Computed values

We ran r²SCAN on PtNiSi<sub>2</sub> (011) [P2<sub>1</sub>/m] (treated as non-magnetic) and found that its electron work function is 4.87 eV. When the (001) surface of BaRu2P2 [I4/mmm] is calculated with r²SCAN, the electron work function is 1.50 eV. We ran r2SCAN+rVV10 on PtTe<sub>3</sub> (0001) [P-3m1] and found that its electron work function is 4.53 eV. We ran r2SCAN+rVV10 on BiZrTh (111) [P4/nmm] and found that its electron work function is 3.65 eV. When Zr<sub>3</sub>P (111) [P4<sub>2</sub>/n] is calculated with r²SCAN, the electron work function is 3.59 eV. When the (20-21) surface of Rb2Na [P63/mmc] is calculated with r2SCAN+rVV10, the electron work function is 2.19 eV. We ran r²SCAN on Pd<sub>2</sub>AcAs<sub>2</sub> (103) [I4/mmm] and found that its electron work function is 3.92 eV. When VB<sub>2</sub> (10-14) [R-3m] is calculated with r²SCAN, the electron work function is 4.36 eV. As measured, VB2 (P6/mmm) has a work function of 4.03 eV (298 K).